monoclinic Sn₃S₄Se₂ in C2/m, 2D slab, 2 ML | SevenNet-0+D3(BJ) (machine-learned potential) | cleavage energy 0.3 J/m2
monoclinic NbWS₂Se₂ in Cm, 2D slab, 2 ML | PBE+D3(BJ) | cleavage energy 0.7 J/m2
PTaC2 in P3m1, sheet, 2 layers | PBE+D3(BJ) | cleavage energy 0.5 J/m2
Al8Te2Se3S3 in Cm, sheet, 2 layers | r2SCAN+D3(BJ) | cleavage energy 0.2 J/m2